Computed values

Compound & Space group & System & Method & Remark & Result \\
\hline
Nb1 Si6 Ta1 W1(100) surface & No. 42 & 6.9 Å thick layer & HSE & - & work function 4.08 eV \\
Co1 Ni3 Pt4 & No. 1 & - & GGA-PBEsol & - & volume 12.9 Å³/atom \\
high-pressure clinoenstatite (MgSiO3) & C2/c & Cr substituting for Si, 1 in 8 & HSE & doubtful: two programs disagree under PBEsol & largest spin moment on one atom 1.593 μB \\
NbAsSe & Immm & - & TM & - & density of states within about 0.4 eV of the Fermi level 0.640 states/eV per atom \\
F4 Li1 Mn1(010) surface & No. 14 & 11.6 Å thick layer & GGA-PBEsol & - & ionization energy 6.61 eV \\
NiAs-type aluminum monophosphide & No. 194 & Au replacing Al, 1 in every 18 substituted & r²SCAN & - & density of states within about 0.4 eV of the Fermi level 0.185 states/eV per atom \\
Al1 C1 Ti3 & No. 221 & Si replacing C, 1 in every 8 substituted & vdW-DF2 & - & density of states within about 0.4 eV of the Fermi level 0.860 states/eV per atom \\
Pb7SeTe6 & I4/mmm & neutral Te-on-Pb antisite (site 2 of 4), 28-atom cell & r²SCAN & - & mean outward shift of the defect site's first shell of neighbours 0.053 Å; largest shift of a host atom 0.167 Å \\
Cr1 Rh3 & No. 187 & Ni replacing Rh (next to 3 Cr and 9 Rh), 1 in every 27 substituted & r²SCAN & - & lattice constant a 2.664 Å; lattice constant c 8.510 Å; mean distance from the doped site to its 12 nearest neighbours 2.626 Å; change in volume per atom -0.618 % \\
Ag2 Sr1 Te2(100) surface & No. 139 & 4.2 Å thick layer & HLE17 & - & ionization energy 5.13 eV \\
Ca2Pt4AgGa3 & P-4m2 & neutral Pt vacancy (site 3 of 3), 40-atom cell, from the pure elements & TM & doubtful: it includes the strain energy of another functional's geometry & formation energy 0.99 eV \\
Bi7 La3(010) surface & No. 65 & 13.1 Å thick layer & HISS & - & density of states within about 0.2 eV of the Fermi level 0.446 states/eV per atom \\
C1 Ge15 & No. 1 & neutral Ge vacancy (site 11 of 15), 32-atom supercell & GFN1-xTB (tight binding) & - & density of states within about 0.4 eV of the Fermi level 0.312 states/eV per atom \\
Pb3 S1 Se1 Te1(100) surface & No. 12 & 6.5 Å thick layer & HSE & - & electron affinity 4.20 eV \\
Co2 Mo1(10-10) surface & No. 194 & 8.0 Å thick layer & HSE & doubtful & work function 4.32 eV \\
Cu1 Pd3 Zn1(001) surface & No. 63 & 8.1 Å thick layer & r²SCAN & - & mean distance to the nearest neighbour 2.551 Å; distance between the film's outermost nuclei 6.154 Å; shortest distance between two atoms 2.514 Å \\